WC predicts that Ni4B3 (C2/c) (+2% biaxial strain in the (100) plane) has a mean density of states in a window of roughly ±0.4 eV centred on EF of 0.443 states/eV per atom.